Ba2V2O7 in P-1 was studied in r2SCAN+U (remark: not an altermagnet), where its current spin polarization P (maximized over direction) equals 0.00 %, its largest altermagnetic band splitting equals 0.00 eV and its avg. altermagnetic splitting ΔE_avg equals 0.000 eV.